## trigonal Al₆AsN₅ in P31m
PBE0 results
E_onset (α = 10 μm⁻¹): 5.663 eV
reflectance at 589 nm: 14.53 %
refractive index at a wavelength of 589 nm: 2.232
absorption index k at 589 nm: 0.000
refractive index at a wavelength of 193 nm: 2.983
absorption index k at 193 nm: 1.138

## Ca4GeTe5 in I4/mmm
PBEsol results
remark: doubtful: the k-mesh, or the interpolation on it, may be too coarse
E_onset (α = 10 μm⁻¹): 1.527 eV
reflectance at 589 nm: 27.36 %
refractive index at a wavelength of 589 nm: 2.933
absorption index k at 589 nm: 0.826

## rhombohedral Cu₂La₂SO₃ in R3̄m
GW (G₀W₀@r²SCAN) results
E_onset (α = 10 μm⁻¹): 3.439 eV
reflectance at 589 nm: 16.51 %
refractive index at a wavelength of 589 nm: 2.369
absorption index k at 589 nm: 0.000
refractive index at a wavelength of 193 nm: 2.008
absorption index k at 193 nm: 1.103

## triclinic ordered Cu₂GeTe₁.₅Se₁.₅ in P1
r²SCAN results
E_onset (α = 10 μm⁻¹): 1.011 eV
reflectance at 589 nm: 35.61 %
refractive index at a wavelength of 589 nm: 3.230
absorption index k at 589 nm: 1.474
refractive index at a wavelength of 193 nm: 2.046
absorption index k at 193 nm: 1.926

## tetragonal CdSe in P4₂/mnm
B1WC results
E_onset (α = 10 μm⁻¹): 3.075 eV
refractive index at a wavelength of 193 nm: 2.137
absorption index k at 193 nm: 1.321
experimental value: CdSe (P63mc): refractive index 2.5 (300 K)

## monoclinic SrTeV₂O₈ in C2/m
SCAN0 results
E_onset (α = 10 μm⁻¹): 3.773 eV
reflectance at 589 nm: 13.56 %
refractive index at a wavelength of 589 nm: 2.166
absorption index k at 589 nm: 0.000
refractive index at a wavelength of 193 nm: 2.265
absorption index k at 193 nm: 0.967

## WTe3O12 in R-3
HSE06 results
E_onset (α = 10 μm⁻¹): 4.090 eV
reflectance at 589 nm: 14.27 %
refractive index at a wavelength of 589 nm: 2.214
absorption index k at 589 nm: 0.000
refractive index at a wavelength of 193 nm: 1.766
absorption index k at 193 nm: 1.155

## monoclinic Au₂SiO₃ in Cc
M05 results
E_onset (α = 10 μm⁻¹): 4.694 eV
reflectance at 589 nm: 12.96 %
refractive index at a wavelength of 589 nm: 2.125
absorption index k at 589 nm: 0.000
refractive index at a wavelength of 193 nm: 2.364
absorption index k at 193 nm: 1.128

## MgP4 in P21/c
r²SCAN results
E_onset (α = 10 μm⁻¹): 2.505 eV
reflectance at 589 nm: 31.68 %
refractive index at a wavelength of 589 nm: 3.553
absorption index k at 589 nm: 0.275
refractive index at a wavelength of 193 nm: 2.225
absorption index k at 193 nm: 2.700

## orthorhombic ordered CaPb₂TeSe₁.₅S₀.₅ in Pmmm
PBEsol results
E_onset (α = 10 μm⁻¹): 1.535 eV
reflectance at 589 nm: 47.31 %
refractive index at a wavelength of 589 nm: 4.773
absorption index k at 589 nm: 1.706
refractive index at a wavelength of 193 nm: 0.864
absorption index k at 193 nm: 1.842

## triclinic Ga₂Al₄AsP₅ in P1
PBEsol results
E_onset (α = 10 μm⁻¹): 2.778 eV
reflectance at 589 nm: 32.28 %
refractive index at a wavelength of 589 nm: 3.631
absorption index k at 589 nm: 0.003
refractive index at a wavelength of 193 nm: 1.193
absorption index k at 193 nm: 2.727

## monoclinic CaSrSb₂O₂Se₃ in Cm
PBEsol results
E_onset (α = 10 μm⁻¹): 1.375 eV
reflectance at 589 nm: 46.07 %
refractive index at a wavelength of 589 nm: 3.996
absorption index k at 589 nm: 2.163
refractive index at a wavelength of 193 nm: 1.750
absorption index k at 193 nm: 1.740

## monoclinic ordered PbSe₀.₃₇₅Te₀.₆₂₅ in P2/m
PBEsol results
E_onset (α = 10 μm⁻¹): 1.149 eV
reflectance at 589 nm: 68.44 %
refractive index at a wavelength of 589 nm: 5.661
absorption index k at 589 nm: 5.232
refractive index at a wavelength of 193 nm: 1.350
absorption index k at 193 nm: 1.607

## monoclinic AuAgCaSiS₄ in C2
LDA results
E_onset (α = 10 μm⁻¹): 2.595 eV
reflectance at 589 nm: 26.30 %
refractive index at a wavelength of 589 nm: 3.104
absorption index k at 589 nm: 0.071
refractive index at a wavelength of 193 nm: 1.962
absorption index k at 193 nm: 1.754

## monoclinic ordered Cs₁.₅Rb₀.₅LiSb in Pm
HSE06 results
E_onset (α = 10 μm⁻¹): 2.195 eV
reflectance at 589 nm: 28.86 %
refractive index at a wavelength of 589 nm: 3.284
absorption index k at 589 nm: 0.332
refractive index at a wavelength of 193 nm: 1.032
absorption index k at 193 nm: 0.946

## monoclinic ordered In₀.₂Al₀.₆Ga₀.₂Sb in Cm
r²SCAN+D4 results
E_onset (α = 10 μm⁻¹): 2.022 eV
reflectance at 589 nm: 42.23 %
refractive index at a wavelength of 589 nm: 4.602
refractive index at a wavelength of 193 nm: 0.825
absorption index k at 193 nm: 2.270